Simulation summary

At the rev-vdW-DF2 with HSE06 band edges level, the W_i defect in rhombohedral lead zirconium titanium oxide Pb2ZrTiO6 in R3m (Δμi = 0 for all elements, relative to the elemental phases) (remark: a lower state may be missing; an unsure finite-size correction; not checked against measurements) shows an energy of defect formation with the Fermi level at the gap centre of 1.98 eV and an energetically most favorable charge state, Fermi level halfway between VBM and CBM of 6 e.

According to optB88-vdW//rev-vdW-DF2, the reaction CH3C(CH2)NH* → CH3C(CH2)N* + H* on Si-terminated NiSi2(111) (remark: not checked against measurements) has a reaction energy with each species adsorbed separately of 0.14 eV.

At the r2SCAN+rVV10 on rescaled rev-vdW-DF2 geometries level, O substituting for one Co atom at a depth of 3.0 Å in Co/Si-terminated CoSi(100) (O moves off-site on relaxation) (remark: the same calculation in rev-vdW-DF2 missed its lab check on pure metals; the slab may have a lower magnetic state; the clean slab may be magnetic; run without spin, though it may be magnetic) shows an energy of substituting oxygen from gaseous H2O less H2 for cobalt, with the removed atom going to ferromagnetic solid cobalt of 2.55 eV.

At the RPBE on r2SCAN geometries level, vacancy-mediated migration of Au in cubic Ni-Al compound NiAl in Pm-3m (substituting for Al, as a complex with a vacant Al site) (remark: the same calculation in r2SCAN missed its lab check) shows a Q at fixed vacancy concentration of 1.91 eV.

At the harmonic transition-state theory on r2SCAN+rVV10//rev-vdW-DF2 level, the reaction MoO(CH3)Cl2* → MoOCl2* + CH3* on Mo(110) (remark: the same calculation in rev-vdW-DF2 missed its lab check on barriers; a bond is so stretched that an adsorbate may be little more than its pieces; the barrier may be far too high, as the path may not begin at the reactant's lowest pose; further bonds break past the saddle) shows a log10 kf(200 °C) in s⁻¹ of 9.8, a log10 kf(300 °C) in s⁻¹ of 10.3 and a log10 kf(400 °C) in s⁻¹ of 10.6.

According to DFT (r2SCAN), hexagonal La-Pt compound LaPt5 in P6/mmm (geometry optimized at the r²SCAN level) has a ballistic conductance per unit area across the (0001) plane of 0.879 ×10¹⁵ S/m², a ballistic conductance per unit area across the (10-10) plane of 0.542 ×10¹⁵ S/m², a ballistic conductance per unit area across the (11-20) plane of 0.545 ×10¹⁵ S/m² and a ballistic conductance per unit area across the (10-11) plane of 0.781 ×10¹⁵ S/m².

According to PBEsol ΔSCF on r2SCAN+rVV10 geometries, a surface O atom (bonded to Si, and to Si of the adsorbate; 0.4 Å below the adsorbate-free surface's top heavy atom) beside the adsorbed product of the step O-Si(nPr)(OMe)2* + H2O → O-Si(nPr)(OH)(OMe)* + MeOH (earlier: Si(nPr)(OMe)3 binds at O-H and loses OMe as MeOH) on α-cristobalite SiO2(101) surface with 4.9 single silanol groups per nm² (coverage = 0.61/nm2) (remark: its lab check passed, but had no case like this; the product may have lower forms) has an O 1s core-level binding energy (CLBE, from the surface's pre-adsorption vacuum level, aligned to one measured peak) of 537.75 eV and an O 1s core-level shift with respect to the substrate line of -0.19 eV.

At the ωB97M-V//ωB97X-D3(BJ) level, gaseous SbH2Me (name: dihydrido(methyl)antimony) (remark: not checked against measurements) shows a VIE of 9.20 eV and an adiabatic IE of 8.68 eV.